Computed values

Within DFT (PBE), BiRuSc₂O₆ in R3 (+1.5% biaxial strain in the (0001) plane, other dimensions held) is found to have a mean distance to the nearest neighbour of 2.098 Å, a shortest distance from Sc to its first shell of neighbours of 2.078 Å and a longest distance from Sc to its first shell of neighbours of 2.288 Å.
Within DFT (PBE), ordered TiSi₀.₅Ge₀.₅ in Pmmm (-1.5% biaxial strain in the (001) plane, other dimensions held) is found to have a calculated band gap of 0.0 eV.